Calculated properties

Formula & Space group & System & Method & Result \\
\hline
RhScBaO$_6$ & P312 & - & BLYP & average DOS within approximately ±0.2 eV of the Fermi level 0.628 states/eV per atom; electron spin polarization in an energy window around E$_F$ 69.76 %; maximum atom-resolved spin moment 0.909 Bohr magnetons \\
RuV & Imma & - & vdW-DF-cx & average DOS within approximately ±0.2 eV of the Fermi level 0.918 states/eV per atom; average electron speed at the Fermi level 3.551 10⁵ m/s \\
HfSnK$_2$Se$_4$ & Cmmm & P2/m-ordered, unlike-pair fraction 62% & RPA@r2SCAN & energy relative to the P2/m ordering with 46% unlike pairs 276.7 meV atom⁻¹ \\
InZr$_6$Si & P-6m2 & - & PET-OMAD-S (machine-learned potential) & incompressibility 109 GPa \\